Task: estimate the r2SCAN meta-GGA result for the neutral copper vacancy in rhombohedral BaCaCuAl (R3m, #160) (28-atom cell).
Answer: density of states within about 0.4 eV of the Fermi level 0.891 states/eV per atom

Task: estimate the DFT-LDA result for monoclinic Sc3Bi2Se (C2/m, #12).
Answer: density of states within about 0.4 eV of the Fermi level 0.465 states/eV per atom

Q: What does DFT (PBEsol) give for zinc-site magnesium in trigonal BaSrPd2Zn2 (P-3m1, #164) (1 in 8)?
A: The density of states within about 0.4 eV of the Fermi level is 0.416 states/eV per atom.

Task: estimate the r2SCAN meta-GGA result for tetragonal CuAl6 (I4/mmm, #139).
Answer: density of states within about 0.4 eV of the Fermi level 0.325 states/eV per atom

Q: What does TM give for hexagonal Mg6Y6Rh2Ag2ZnAu (P-6, #174)?
A: The density of states within about 0.4 eV of the Fermi level is 0.747 states/eV per atom.

Task: estimate the r2SCAN meta-GGA result for Sc5Co2As (Fmmm).
Answer: density of states within about 0.4 eV of the Fermi level 0.952 states/eV per atom

Task: estimate the DFT (PBEsol) result for tetragonal TaVSi2P2 (P4mm, #99).
Answer: density of states within about 0.4 eV of the Fermi level 0.249 states/eV per atom

Q: What does DFT-LDA give for TiTaN (P3m1)?
A: The density of states within about 0.4 eV of the Fermi level is 0.338 states/eV per atom.